When NpIr2Ge2 [P4/nmm] is calculated with r2SCAN meta-GGA, the ΔHf is -0.73 eV per atom.
When tetragonal La₂Cu₂Al [P4/mbm] is calculated with r2SCAN meta-GGA, the ΔHf is -0.26 eV per atom.
We ran HSEsol on monoclinic Ag₃Mg₈Al₃S₁₄ [P2₁] and found that its ΔHf is -1.28 eV per atom.
We ran r2SCAN meta-GGA on orthorhombic Pr₂Fe₃Co₆Si₉ [Cmmm] and found that its ΔHf is -0.48 eV per atom.
We ran DFT (PBE) on monoclinic CsPbLuF₆ [C2/c] and found that its ΔHf is -3.17 eV per atom.
When monoclinic Cs₂Na₂IrO₄ [C2/m] is calculated with r2SCAN meta-GGA, the ΔHf is -1.40 eV per atom.
We ran r2SCAN meta-GGA on Ba2NiFeO6 [P4/mmm] and found that its ΔHf is -1.95 eV per atom.
When Yb2PtS4 [Cmmm] is calculated with r2SCAN meta-GGA, the ΔHf is -1.55 eV per atom.